Within AM05, CoNiPdPt (space group Cmmm, orthorhombic) is found to have a mean density of states in a window of roughly ±0.2 eV centred on EF of 1.274 states/eV per atom, a DOS spin polarization near EF of -62.93 % and a max. atomic spin moment ms of 1.943 μ_B. Ni4SiTb (space group Cmmm, orthorhombic) was studied in PBE, where its mean density of states in a window of roughly ±0.2 eV centred on EF equals 1.403 states/eV per atom, its DOS spin polarization near EF equals -56.83 % and its max. atomic spin moment ms equals 5.796 μ_B. Within PBE, Sr2BiNbO6 (space group P4/mmm) (at 10 GPa) is found to have a mean density of states in a window of roughly ±0.2 eV centred on EF of 0.131 states/eV per atom. α-manganese(II) telluride (-3% biaxial strain in (0001), no Poisson relaxation) was studied in LDA (remark: doubtful), where its mean density of states in a window of roughly ±0.2 eV centred on EF equals 0.297 states/eV per atom. PbSiGe2 (space group P-4m2) (on the lattice of SnSiGe2) was studied in WC (remark: doubtful), where its mean density of states in a window of roughly ±0.2 eV centred on EF equals 0.090 states/eV per atom. B2 W0.5Mo0.5 (+0.75% (001) biaxial strain) was studied in PBE, where its mean density of states in a window of roughly ±0.2 eV centred on EF equals 0.526 states/eV per atom, its strain energy equals 2.500 meV per atom and its half-trace of the in-plane stress tensor (compression negative) equals 3.987 GPa. Within PBEsol, CoHfLa2O6 (space group P4/mmm, tetragonal) is found to have a mean density of states in a window of roughly ±0.2 eV centred on EF of 0.179 states/eV per atom and a DOS spin polarization near EF of -20.77 %. Within r²SCAN+rVV10, WRuSi (space group P-62m) (remark: doubtful: the average over energy may be far from the value at the Fermi level itself, and can even change the other way) is found to have a mean density of states in a window of roughly ±0.2 eV centred on EF of 0.915 states/eV per atom. Within LDA, a sheet of NbSnSe2Te2 (+4.8% biaxial strain in its plane) is found to have a mean density of states in a window of roughly ±0.2 eV centred on EF of 0.440 states/eV per atom. ordered WTiSi1.5Ge0.5 (space group Pmm2, orthorhombic) (+1% (010) biaxial strain) was studied in PBE, where its mean density of states in a window of roughly ±0.2 eV centred on EF equals 0.426 states/eV per atom. Ti5AlSiC3 (space group R3m) (on the lattice of Hf5AlSiC3) was studied in r2SCAN, where its mean density of states in a window of roughly ±0.2 eV centred on EF equals 0.389 states/eV per atom. Within SCAN, N2NbZr (space group P4/mmm, tetragonal) is found to have a mean density of states in a window of roughly ±0.2 eV centred on EF of 0.420 states/eV per atom and a mean Fermi velocity ⟨vF⟩ of 8.833 10⁵ m/s. Within revPBE, AgIn (space group C2/m, monoclinic) is found to have a mean density of states in a window of roughly ±0.2 eV centred on EF of 0.336 states/eV per atom and a mean Fermi velocity ⟨vF⟩ of 11.89 10⁵ m/s. Within PBE, Zr3Mo2N5 (space group R-3m) (at 4 GPa) is found to have a mean density of states in a window of roughly ±0.2 eV centred on EF of 0.475 states/eV per atom. ZrVN2 (space group P-6m2) (on the lattice of ZrTiN2) was studied in PBE, where its mean density of states in a window of roughly ±0.2 eV centred on EF equals 0.671 states/eV per atom. Within PBEsol, CoCu (space group P63/mmc, hexagonal) is found to have a mean density of states in a window of roughly ±0.2 eV centred on EF of 0.973 states/eV per atom, a mean Fermi velocity ⟨vF⟩ of 3.220 10⁵ m/s, a DOS spin polarization near EF of -64.42 % and a max. atomic spin moment ms of 1.528 μ_B. Within PBE, CoInO3 (space group P4mm, tetragonal) (at 6 GPa) (remark: doubtful) is found to have a mean density of states in a window of roughly ±0.2 eV centred on EF of 0.367 states/eV per atom. CoFeNi (space group P3m1, trigonal) was studied in LDA, where its mean density of states in a window of roughly ±0.2 eV centred on EF equals 1.510 states/eV per atom, its mean Fermi velocity ⟨vF⟩ equals 2.266 10⁵ m/s, its DOS spin polarization near EF equals -30.73 % and its max. atomic spin moment ms equals 2.005 μ_B. C4FeSc3 (space group Immm, orthorhombic) was studied in WC, where its mean density of states in a window of roughly ±0.2 eV centred on EF equals 0.372 states/eV per atom, its DOS spin polarization near EF equals -4.20 % and its max. atomic spin moment ms equals 0.617 μ_B. YFeO3 (space group R-3c) (on the lattice of YCoO3) was studied in LDA, where its mean density of states in a window of roughly ±0.2 eV centred on EF equals 0.612 states/eV per atom, its DOS spin polarization near EF equals -91.76 % and its max. atomic spin moment ms equals 0.870 μ_B. WTiS3Se (space group P3m1) (at 3 GPa) was studied in GFN1-xTB (tight binding), where its mean density of states in a window of roughly ±0.2 eV centred on EF equals 0.529 states/eV per atom. Ta3Sn (space group Pm-3n) (-1.2% biaxial strain in the (001) plane) was studied in r2SCAN, where its mean density of states in a window of roughly ±0.2 eV centred on EF equals 1.013 states/eV per atom. Within PBEsol, In2AlAsBi2 (space group P3m1) (at 2 GPa) is found to have a mean density of states in a window of roughly ±0.2 eV centred on EF of 0.071 states/eV per atom. AlSn3 (space group P-6m2, hexagonal) was studied in PBE, where its mean density of states in a window of roughly ±0.2 eV centred on EF equals 0.551 states/eV per atom and its mean Fermi velocity ⟨vF⟩ equals 10.44 10⁵ m/s. Within PBE, MoS2Se2V (space group P-6m2, hexagonal) (at 3 GPa) is found to have a mean density of states in a window of roughly ±0.2 eV centred on EF of 0.274 states/eV per atom, a DOS spin polarization near EF of -9.79 % and a max. atomic spin moment ms of 0.707 μ_B. Within PBEsol, In3O6Ti (space group R3, rhombohedral) (+3.6% strain along [11-20], no Poisson relaxation) is found to have a mean density of states in a window of roughly ±0.2 eV centred on EF of 0.329 states/eV per atom, a DOS spin polarization near EF of 15.95 %, a max. atomic spin moment ms of 0.110 μ_B, a strain energy of 12.67 meV per atom and a σ (uniaxial, tension positive) of 8.684 GPa. VMnN (space group I41md) (+4.5% uniaxial strain along [100], other dimensions held) was studied in PBE (remark: doubtful), where its mean density of states in a window of roughly ±0.2 eV centred on EF equals 0.554 states/eV per atom, its DOS spin polarization near EF equals -37.02 %, its max. atomic spin moment ms equals 1.976 μ_B, its strain energy equals 20.66 meV per atom and its σ (uniaxial, tension positive) equals 13.31 GPa. rocksalt tantalum monocarbide (-2.4% biaxial strain in (001), no Poisson relaxation) was studied in PBE, where its mean density of states in a window of roughly ±0.2 eV centred on EF equals 0.306 states/eV per atom, its mean Fermi velocity ⟨vF⟩ equals 9.778 10⁵ m/s, its strain energy equals 36.28 meV per atom and its half-trace of the in-plane stress tensor (compression negative) equals -23.27 GPa. Within PBE, HfO4W (space group I-4m2, tetragonal) (at 5 GPa) is found to have a mean density of states in a window of roughly ±0.2 eV centred on EF of 0.356 states/eV per atom. Within PBE, CNVW (space group Pmm2, orthorhombic) is found to have a mean density of states in a window of roughly ±0.2 eV centred on EF of 0.132 states/eV per atom. ordered In0.5Ga0.5Se (space group P4/mmm, tetragonal) was studied in PBEsol+D3(BJ), where its mean density of states in a window of roughly ±0.2 eV centred on EF equals 0.373 states/eV per atom, its Hill shear modulus equals 24.17 GPa, its isotropic Young's modulus in the Voigt–Reuss–Hill (VRH) scheme equals 65.05 GPa, its elastic stiffness c11 equals 98.43 GPa, its elastic stiffness c12 equals 62.20 GPa and its elastic stiffness c13 equals 47.26 GPa. Within r2SCAN, Cu2OSe (space group P-4m2, tetragonal) (+1.6% (001) biaxial strain) is found to have a mean density of states in a window of roughly ±0.2 eV centred on EF of 0.439 states/eV per atom and a mean Fermi velocity ⟨vF⟩ of 4.722 10⁵ m/s.